HISS gives interstitial H near the interface of amorphous HfO2 on monolayer WS2 (0.4 Å into the monolayer WS2 from interface 1, bonded to 1 O at charge +1, bonded to 1 Hf at charge -1) (remark: one site in one model; its depth differs with its charge; the same calculation in HSE06 missed its lab check) an effective U for charge state 0 of -3.45 eV. HSE06 gives P on Ge's site next to a vacancy of Ge in diamond-cubic Ge (Fd-3m) (in its lowest form at each charge) (remark: the spin is unsure) an E(-1/0) - E_VBM of 0.19 eV, a pressure derivative of the (0/-1) level position above the valence-band maximum of 2 meV/GPa and a pressure coefficient of the energy separation from the (0/-1) level up to the CBM of 49 meV/GPa. r2SCAN with HSE06 band edges predicts that Ga on Ta's site in Aurivillius-phase SrBi2Ta2O9 (Cmc21) (remark: a further charge may be stable) has a highest thermodynamically stable charge state of 1 e and a lowest thermodynamically stable charge state of -2 e. PBEsol ΔSCF on r2SCAN+rVV10 geometries predicts that a C atom (in a molecule with no bond to the surface; bonded to 3 H and N) of intact adsorbed MeNH2 on a-SiO2 (4.1 OH/nm²) (surface concentration Γ = 0.69 nm⁻²) (remark: not checked against measurements; one small patch, and a learned potential made the glass; the surface is metastable, as it has a lower form) has a core-level C 1s binding-energy shift (relative to C bonded to 3 H and N in gaseous MeNH2) of 0.07 eV. harmonic transition-state theory on RPBE//rev-vdW-DF2 predicts that the reaction Ru(chd)(CO)3* + O* → Ru(CO)3* + cyclo[CH(O)CH2CH2CHCHCH]* on Ru(10-11) (chd: 1,3-cyclohexadiene) (remark: a ligand is bound by another atom than usual; only an estimate, as no saddle converged) has a common logarithm of the rate constant of the back reaction in s⁻¹ per site, at 300 °C and unit coverages of -0.7. r2SCAN+rVV10 predicts that ZrO2 (polar orthorhombic, No. 29) doped with La and Ta on 6.25% and 6.25% of the cation sites respectively ((001) epitaxial film, biaxial strain of +2%, alloy modelled by one Zr28La2Ta2O64 SQS, spatially uniform switching where the spacer layers turn polar and the polar layers turn into spacers) (remark: not checked against measurements) has an end-point energy difference of the switching path (final minus initial) at fixed dopant arrangement of -4.0 meV per formula unit and a ferroelectric polarization P_s along c, half of the total reversal 2P_s of 42.6 μC cm⁻². r2SCAN+rVV10 gives the removal of one surface atom as SiF4(g) on HF-covered 4H-SiC(11-20) (7.5 HF per nm², starting from the bare surface) (simulation cell with a 1.07 nm² cross-section parallel to the surface) (remark: not checked against measurements; an upper bound) an energy of removal at the most favourable site found, using surface ligands where any are needed of 9.96 eV. PBEsol predicts that the band of the bend of NH bonded to two Si (one mode per cell) at the reacting site after the step N-MoF5* + N2H4 → N-MoF4(NHNH2)* + HF (earlier: MoF6 binds at N-H and loses F as HF; one surface proton had also moved) on β-Si3N4(0001) with 6.0 NH2 and 6.0 NH per nm² (1.5 nm² cell) (remark: not checked against measurements; the product may have lower forms) has an IR intensity per cell with the field normal to the surface of 1.5 km/mol. r2SCAN+rVV10//rev-vdW-DF2 gives Zr(CH3CH(CH2)CH3)F3 adsorbed on Al-terminated D023-ZrAl3(110) (remark: the same calculation in rev-vdW-DF2 missed its lab check) a formation energy (reference phases: Zr(s), CH4(g), HF(g), H2(g)) of -4.76 eV. r2SCAN on HSE06 geometries gives a vanadium-on-gallium substitution in IGZO (InGaZnO4) (P2/m, No. 10) (Ga and Zn ordered in rows, charge 0, spin 1, about Cs symmetry, nucleus: Ga with 5 O at 1.87 to 2.15 Å, 3.09 Å from the atom with the most spin) (remark: the isotropic part lacks core polarization; in a test radical the isotropic part was over 25% off the all-electron value) a gallium-69 contact hyperfine constant of 75.2 MHz and a b(⁶⁹Ga) (axial hf term, A∥ = a + 2b) of 1.17 MHz. LAK on r2SCAN geometries predicts that an O atom (bonded to 2 In and 2 Zn; 2.87 Å from the defect) at an O vacancy (charge 0; the missing O was bonded to 1 In and 3 Zn; nearest metals Zn at 1.7 Å, In at 2.4 Å, Zn at 2.4 Å, Zn at 2.7 Å and Zn at 3.0 Å) in amorphous In-Zn-O with In:Zn = 1:2 (remark: such values missed their lab check; a learned potential made the glass) has a ¹⁷O quadrupole coupling constant (C_Q) of -1.69 MHz. r²SCAN predicts that gallium antimonide (GaSb) (F-43m, No. 216) (under uniaxial tension along [111], all other stress components relaxed) (remark: past the first instability in r2SCAN) has an elastic strain energy per atom under a tensile strain of 15% of 160.7 meV atom⁻¹, an elastic strain energy per atom under a tensile strain of 16% of 177.1 meV atom⁻¹, an elastic strain energy per atom under a tensile strain of 17.5% of 204.0 meV atom⁻¹ and an elastic strain energy per atom under a tensile strain of 20% of 245.1 meV atom⁻¹.